First-principles data

| formula | case | functional | remark | result |
|---|---|---|---|---|
| melt-quenched amorphous InGaZnO₄ (quench rate 270 K/ps) | Ga atom (bonded to 5 O; to 4 O without the defect; 3.29 Å from the defect) at an O vacancy (charge +2; the missing O was bonded to 2 In, 1 Ga and 1 Zn; nearest metals In at 2.3 Å, Zn at 2.5 Å, In at 3.0 Å, Ga at 3.3 Å and Ga at 3.4 Å) | r2SCAN | such values missed their lab check; a learned potential made the glass; includes a lasting rearrangement of the glass | ⁷¹Ga C_Q -4.3 MHz; asymmetry parameter η of the electric field gradient tensor 0.68 |
| amorphous Ga2O3 | Ga atom (bonded to 5 O; 2.49 Å from the defect) at interstitial H (charge +1; as a hydroxyl; nearest metals Ga at 2.4 Å, Ga at 2.5 Å, Ga at 2.6 Å, Ga at 2.7 Å and Ga at 3.2 Å) | HSE06 on r²SCAN geometries | such values missed their lab check; a learned potential made the glass; the sign means little, as η is near 1 | ⁷¹Ga C_Q -16.8 MHz |
| amorphous In-Ga-Zn-O (In:Ga:Zn = 1:3:6) | Ga atom (bonded to 4 O at 1.84 to 1.87 Å), defect-free, melt-quenched sample 1 | r2SCAN | such values missed their lab check; a learned potential made the glass | ⁷¹Ga C_Q 12.4 MHz; asymmetry parameter η of the electric field gradient tensor 0.47 |
| amorphous In-Ga-Zn-O (In:Ga:Zn = 1:2:1) | Ga atom (bonded to 5 O; 3.56 Å from the defect) at interstitial H (charge -1; as H on metal; nearest metals Zn at 1.8 Å, In at 1.9 Å, Zn at 2.8 Å, Ga at 3.0 Å and Zn at 3.2 Å) | r2SCAN | such values missed their lab check; a learned potential made the glass; usually not the lowest form at this charge; includes a lasting rearrangement of the glass | ⁷¹Ga C_Q 13.8 MHz; asymmetry parameter η of the electric field gradient tensor 0.44 |
| amorphous In-Ga-Zn-O (In:Ga:Zn = 1:3:2) | Ga atom (bonded to 4 O at 1.82 to 1.91 Å), defect-free, melt-quenched sample 3 | r2SCAN | such values missed their lab check; a learned potential made the glass; the sign means little, as η is near 1 | ⁷¹Ga C_Q 18.8 MHz; asymmetry parameter η of the electric field gradient tensor 1 |
| amorphous In-Ga-O with In:Ga = 1:1 | Ga atom (bonded to 4 O; 3.02 Å from the defect) at interstitial H (charge -1; as H on metal; nearest metals Ga at 1.6 Å, In at 1.9 Å, Ga at 2.7 Å, In at 2.9 Å and Ga at 3.0 Å) | HSE06 on r²SCAN geometries | such values missed their lab check; a learned potential made the glass; usually not the lowest form at this charge | ⁷¹Ga C_Q -21.7 MHz |
| amorphous Ga-Zn-O with Ga:Zn = 2:1 | Ga atom (bonded to 4 O; 3.78 Å from the defect) at an O vacancy holding two H (charge 0; as two H on metals; the missing O was bonded to 3 Ga; nearest metals Ga at 1.9 Å, Ga at 2.0 Å, Ga at 2.4 Å, Ga at 3.3 Å and Ga at 3.4 Å) | LAK on r²SCAN geometries | such values missed their lab check; a learned potential made the glass | ⁷¹Ga C_Q 28.5 MHz |
| amorphous In-Ga-Zn-O (In:Ga:Zn = 4:2:3) | Ga atom (bonded to 4 O at 1.82 to 1.90 Å) (the higher in coupling of 2 such), defect-free, melt-quenched sample 5 | r2SCAN | such values missed their lab check; a learned potential made the glass | ⁷¹Ga C_Q 16.3 MHz; asymmetry parameter η of the electric field gradient tensor 0.55 |
| amorphous In-Ga-Zn oxide (In:Ga:Zn = 4:1:1) | Ga atom (bonded to 4 O; to 5 O without the defect; 2.37 Å from the defect) at an O vacancy holding one H (charge +1; as H on metal; the missing O was bonded to 3 In and 1 Ga; nearest metals In at 2.2 Å, In at 2.2 Å, In at 2.3 Å, Ga at 2.4 Å and In at 3.1 Å) | HSE06 on r²SCAN geometries | such values missed their lab check; a learned potential made the glass | ⁷¹Ga C_Q 12.7 MHz |
| amorphous In-Ga-Zn oxide (In:Ga:Zn = 2:2:1) | Ga atom (bonded to 4 O at 1.81 to 1.91 Å) (the higher in coupling of 2 such), defect-free, quenched sample 8 | r²SCAN with semicore states | such values missed their lab check; a learned potential made the glass | ⁷¹Ga C_Q 25.2 MHz |
| amorphous Ga-Zn-O with Ga:Zn = 1:1 | Ga atom (bonded to 4 O; 3.15 Å from the defect) at an O vacancy (charge +2; the missing O was bonded to 1 Ga and 3 Zn; nearest metals Zn at 2.0 Å, Zn at 2.3 Å, Zn at 2.5 Å, Ga at 3.2 Å and Ga at 3.2 Å) | HSE06 on r²SCAN geometries | such values missed their lab check; a learned potential made the glass; includes a lasting rearrangement of the glass; the sign means little, as η is near 1 | ⁷¹Ga C_Q 17.9 MHz |
| amorphous In-Ga-Zn-O (In:Ga:Zn = 2:1:1) | Ga atom (bonded to 4 O; 3.05 Å from the defect) at interstitial H (charge -1; as a hydroxyl; nearest metals Ga at 2.5 Å, Ga at 2.6 Å, In at 2.8 Å, Ga at 3.1 Å and Ga at 3.1 Å) | r2SCAN | such values missed their lab check; a learned potential made the glass; it may ionize in a larger cell; metals trap two of the electrons, and in HSE06 such forms are almost never as stable as charge +1; includes a lasting rearrangement of the glass; the sign means little, as η is near 1 | ⁷¹Ga C_Q -10.7 MHz; asymmetry parameter η of the electric field gradient tensor 0.97 |